First-principles data

Q: What does DFT-PBEsol give for SrCaHf2Sb4 (strontium calcium hafnium antimonide) in P2/m?
A: The volume is 27.9 Å³ per atom.

Task: estimate the DFT-PBEsol result for intermetallic Ta3NbFe12 in Im-3m.
Answer: density of states within about 0.4 eV of the Fermi level 1.215 states/eV per atom, spin polarisation near the Fermi level -33.20 %, largest spin moment on one atom 1.030 μB, magnetocrystalline anisotropy (positive for an easy axis) 0.000 meV/atom, magnetocrystalline anisotropy per volume (positive for an easy axis) 0.000 MJ/m³ and orbital moment of the most magnetic element 0.046 μB